First-principles data

According to BEEF-vdW, Si₄SOSe₆ [Cm] has a hole mass (harmonic mean over directions) of 2.091 m_e.
At the vdW-DF3-opt1 level, Ba$_2$HgAsSb [#11] (remark: doubtful: the gap is so narrow that the bands may be inverted) shows a hole mass (harmonic mean over directions) of 0.075 m_e.